Simulation summary

When an O atom (bonded to 3 Ga; 3.50 Å from the defect) at interstitial H (charge -1; as a hydroxyl; nearest metals Ga at 2.5 Å, Ga at 2.6 Å, Ga at 2.6 Å, Ga at 2.7 Å and Ga at 3.0 Å) in a-Ga2O3 is calculated with r²SCAN (remark: not checked against measurements; a learned potential made the glass; metals trap two of the electrons, and in HSE06 such forms are almost never as stable as charge +1; without the cell's charged background, about 0.2 eV higher per unit of positive charge; with the core hole its sign may differ), the initial-state O 1s core-level binding energy shift relative to the O average in the defect-free film is 0.14 eV and the initial-state O 1s core-level binding energy shift relative to the same atom in the defect-free structure is -0.11 eV.

When the reaction Hf(OtBu)4 → Hf(OtBu)3* + OtBu* (Hf(OtBu)4 = tetrakis(tert-butoxo)hafnium) on amorphous Ta2O5 with 4.7 OH per nm² (1.27 nm² cell) is calculated with HSE06-D3(BJ)//r²SCAN+rVV10 (remark: not checked against measurements; one patch of a glass that a learned potential made; the slab has a lower form), the reaction energy from the separated reactants to the adsorbed products is -2.15 eV.

We ran HSE on the complex formed by a substitutional C dopant and a C interstitial in silicon-I (charge -1, spin 1/2, about C2v symmetry, nucleus: Si with 1 C at 1.85 Å and 3 Si at 2.34 to 2.43 Å, 2.77 Å from the atom with the most spin, mean of 2 alike) (remark: the isotropic part lacks core polarization) and found that its eigenvalue of A(²⁹Si) closest to zero is -118 MHz, its median-magnitude eigenvalue of A(²⁹Si) is -118 MHz and its ²⁹Si HF tensor principal value Aii (largest in magnitude) is -135 MHz.

When the reaction Al* + 3 F* + H(Me2amd)(g) → Al vacancy + AlF2(Me2amd)(g) + HF(g) (Me2amd = N,N'-dimethylacetamidinate) at a top Al atom (originally bonded to 5 F) on a-AlF3 (1.39 nm² cell) is calculated with RPBE//r²SCAN+rVV10 (remark: r2SCAN+rVV10 missed its lab check on which materials etch; one site of one small amorphous model), the overall reaction energy per atom removed is 2.18 eV.